Simulation summary

Q: What does DFT-r2SCAN give for Al3 In1 P2 Sb2 (P-4m2)?
A: The mean atomic volume is 26.1 A^3/atom.

Q: What does DFT-r2SCAN give for Al1 Ga1 In2 Te4 (I-42m)?
A: The mean atomic volume is 31.2 A^3/atom.

Q: What does DFT-PBEsol give for Ag1 Pt2 Ta1 (Pmm2)?
A: The mean atomic volume is 15.8 A^3/atom.

Task: estimate the vdW-DF2 result for Rh1 Ta1 Zn2 (P4mm).
Answer: mean atomic volume 16.7 A^3/atom